compound	space group	system	theory	remark	Seebeck coefficient at 900 K (doping 1e+18 per cm³) [μV/K]	Seebeck coefficient at 900 K (doping 1e+19 per cm³) [μV/K]	Seebeck coefficient at 900 K (doping 1e+20 per cm³) [μV/K]	Seebeck coefficient at 900 K (doping 1e+21 per cm³) [μV/K]
Sc₂SiO₅	I4₁/amd, No. 141	mobile holes (h⁺)	r²SCAN + spin-orbit coupling	-	846	648	449	254
BiAlO₃	R3m, No. 160	n-type conduction	r²SCAN + spin-orbit coupling	-	-616	-418	-226	-79
Ag₂O₃	Fdd2, No. 43	n-type conduction	HSE06 + spin-orbit coupling	-	-719	-521	-324	-140
rock-salt GeSe	Fm3̄m, No. 225	n-type conduction	HSE06 + spin-orbit coupling	-	45	-94	-230	-137
AuNb(PO4)2	C2/m	electrons	r²SCAN + spin-orbit coupling	-	-754	-565	-369	-193
BaSrAuP	F4̄3m, No. 216	mobile holes (h⁺)	r²SCAN + spin-orbit coupling	The undoped crystal's own electrons and holes change the coefficient by 10 μV/K or more up to 10¹⁹ per cm³ at 900 K, and the second set's often at heavier doping and lower temperature too. Those values hang on the gap, and on giving electrons and holes the same relaxation time. r2SCAN usually makes a gap too narrow. HSE06 gives these bands a gap of 0.91 eV	58	492	337	158
Ca₂AsI	R3̄m, No. 166	n-type conduction	HSE06 + spin-orbit coupling	-	-641	-444	-250	-93
TlCu2TaS4	Ama2	holes	r²SCAN + spin-orbit coupling	-	769	571	373	178